When the gas-phase formation of In(CH3)2Br and BBr2CH3 from In(CH3)3 and BBr3 via ligand exchange is calculated with ωB97X-D3(BJ), the r_In–Br (new bond in product 1) is 2.49 Å, the Mayer's bond order for the new indium-bromine bond in the first-listed product is 0.93, the Hirshfeld partial charge on the In atom of the first product is 0.59 e, the interatomic distance R(B-C) of the newly created bond in the second product is 1.55 Å, the Mayer bond order of the second product's new boron–carbon bond is 1.23 and the Hirshfeld charge on B in the second product is 0.14 e.